First-principles data

## beta-silylpotassium, Ge substitutional on Si, 1 in 8
HSE results
theoretical maximum bandgap in the neighbourhood of the Fermi energy: 3.350 eV
theoretical energy gap between occupied and unoccupied states: 3.350 eV